DFT results

The reaction O-H* + SiMe2Cl2 → O-SiMe2Cl* + HCl (SiMe2Cl2 = dichlorodimethylsilane) on methyl-terminated amorphous SiO2 with residual OH (2.8 Si-CH3 and 1.4 OH per nm²), a model of SiOCH (at a gas pressure of 10 Pa, in a 1.45 nm² simulation cell) was studied in transition-state theory on r2SCAN+rVV10 (remark: this method missed its lab check on sticking probabilities; one patch of a glass that a learned potential made; the slab may have a lower form), where its log10 of the net rate per site in s⁻¹, ignoring competing reactions (150 °C) equals -7.9, its log10 of the net rate per site in s⁻¹, ignoring competing reactions (250 °C) equals -6.5, its log10 of the net rate per site in s⁻¹, ignoring competing reactions (350 °C) equals -5.6 and its log10 of the net rate per site in s⁻¹, ignoring competing reactions (450 °C) equals -4.9.